DFT results

r²SCAN+rVV10 gives CuRb₄CsSb₂ (R3̄m) a nearest-neighbour bond length d(Cu–Sb) of 2.47 Å, a nearest-neighbour bond length d(Rb–Cu) of 3.64 Å, a nearest-neighbour bond length d(Rb–Sb) of 3.67 Å and a nearest-neighbour bond length d(Cs–Rb) of 3.84 Å.
DFT-r2SCAN predicts that Sn₃Pt₂Sr₃ (C2/m) has a nearest-neighbour bond length d(Pt–Sn) of 2.65 Å, a nearest-neighbour bond length d(Sr–Pt) of 2.96 Å and a nearest-neighbour bond length d(Sr–Sn) of 3.39 Å.
r²SCAN+U predicts that MnCaBa₂O₆ (C2/c) has a nearest-neighbour bond length d(Mn–O) of 1.86 Å, a nearest-neighbour bond length d(Ca–O) of 2.25 Å and a nearest-neighbour bond length d(Ba–O) of 2.86 Å.
r²SCAN+U gives Na2Ni2O5 (P1) a nearest-neighbour bond length d(Ni–O) of 1.85 Å and a nearest-neighbour bond length d(Na–O) of 2.13 Å.
r²SCAN+rVV10 gives VNaTe₂ (C2/m) a nearest-neighbour bond length d(V–Te) of 2.78 Å and a nearest-neighbour bond length d(Na–Te) of 3.17 Å.
DFT-r2SCAN gives Zr₃ScF₁₅ (R3̄c) a nearest-neighbour bond length d(Sc–F) of 2.03 Å and a nearest-neighbour bond length d(Zr–F) of 2.08 Å.
DFT-r2SCAN predicts that Ni₈CoFe₂ (C2/m) has a nearest-neighbour Ni–Ni distance of 2.46 Å and a nearest-neighbour bond length d(Fe–Co) of 2.47 Å.
DFT-r2SCAN gives Al₃Rh₄Ni (P4/mmm) a nearest-neighbour bond length d(Rh–Al) of 2.56 Å and a nearest-neighbour bond length d(Ni–Rh) of 2.57 Å.
DFT-r2SCAN gives Sn₆Fe₃Ba (Cmcm) a nearest-neighbour bond length d(Fe–Sn) of 2.56 Å, a nearest-neighbour Fe–Fe distance of 2.57 Å and a nearest-neighbour bond length d(Ba–Sn) of 3.50 Å.
r²SCAN+rVV10 gives PaIn₂TlBr₈ (P2/m) a nearest-neighbour bond length d(Pa–Br) of 2.69 Å, a nearest-neighbour bond length d(In–Br) of 2.93 Å and a nearest-neighbour bond length d(Tl–Br) of 3.23 Å.
DFT-r2SCAN predicts that RbLuSe₂O₈ (P3̄) has a nearest-neighbour bond length d(Se–O) of 1.61 Å, a nearest-neighbour bond length d(Lu–O) of 2.19 Å and a nearest-neighbour bond length d(Rb–O) of 3.16 Å.
DFT-r2SCAN gives VCeNaO₅ (C2/c) a nearest-neighbour bond length d(V–O) of 1.71 Å, a nearest-neighbour bond length d(Ce–O) of 2.11 Å and a nearest-neighbour bond length d(Na–O) of 2.32 Å.